DFT results

| Crystal | System | Method | Remark | ε(+1/-1) − E_VBM, a-Al2O3 [eV] |
|---|---|---|---|---|
| hydrogen interstitial close to the amorphous Al2O3/amorphous SiO2 interface | z = 2.6 Å into a-Al2O3 (z = 0 at interface 1), nearest bonded atoms 1 O at q = +1 and 2 Al at q = -1 | TASK | one site in one model; its depth differs with its charge; the same calculation in HSE06 missed its lab check | 2.87 |